{"formula": "P42/nmc-phase HfO2 whose cation sites are 6.25% Eu and whose O sites are 1.56% vacant, the vacancies compensating the dopant", "case": "cell and ions relaxed to zero stress, single Hf30Eu2O63 SQS cell", "xc": "r²SCAN+rVV10", "remark": "the tetragonal cell is distorted, and is tetragonal only on average", "average Bader charge per Eu atom [e]": 2.23, "average Bader charge per Hf atom [e]": 2.73, "average Bader charge per O atom [e]": -1.37}